amorphous SiO₂ surface with an OH density of 4.1 nm⁻², reaction O-[C3H9Si]* + MoCl5 → O-MoCl4* + [C3H9Si]Cl at a full inhibitor layer of (dimethylamino)trimethylsilane (bound by SiMe3(NMe2) + H* → SiC3H9* + C2H7N; 2.8 per nm²), less one molecule per cell,, 1.45 nm² cell, gas at 10 Pa by transition-state theory on HSE06-D3(BJ)//r2SCAN+rVV10 (remark: not checked against measurements; an unconfirmed saddle; one patch of a glass that a learned potential made; the slab has a lower form; with estimated vibrations) => log10 of the net rate per site in s⁻¹, ignoring competing reactions (250 °C) -12.2, log10 of the net rate per site in s⁻¹, ignoring competing reactions (400 °C) -9.6, log10 of the net rate per site in s⁻¹, ignoring competing reactions (550 °C) -8.0